DFT results

Crystal, Space group, Functional, Bulk modulus [GPa]
Mg2CdZnO4, P3m1, MACE-MPA-0+D3(BJ) (machine-learned potential), 115
In6Te2Se3S, Cm, PET-OMAD-S+D3(BJ) (machine-learned potential), 29